First-principles data

When TaAu<sub>2</sub>Cu (No. 123) is calculated with PBEsol, the density of states within about 0.2 eV of the Fermi energy is 0.532 states/eV per atom, the mean Fermi speed is 6.454 10⁵ m/s, the G<sub>Hill</sub> is 55.35 GPa, the Hill-averaged Young's modulus is 151.4 GPa, the elastic stiffness c11 is 242.5 GPa and the elastic stiffness c12 is 151.9 GPa.